DFT results

Within AM05, LaPd8In2(010) surface in P-1 (18.5 Å film) (remark: doubtful: it includes the strain energy of another functional's geometry) is found to have a γ_surf of 1.4 J m⁻².